Formula	Symmetry	Functional	Average distance from the Cl site to its 2 nearest neighbors [Å]
Cl6 In1 Sb1	C2/m, No. 12	DFT-r2SCAN	2.595
tolbachite (CuCl2)	-	rev-vdW-DF2	2.286
Cl1 Fe1 O1	P2/c, No. 13	rVV10	2.370
Ag1 Cl1 Ga2 S3	Cm, No. 8	DFT-r2SCAN	2.448
Cl5 Mn1 Sc1	C2/c, No. 15	DFT-PBEsol	2.414
Cl1 In1 O3 Se1	P2_1/m, No. 11	DFT-PBEsol	2.547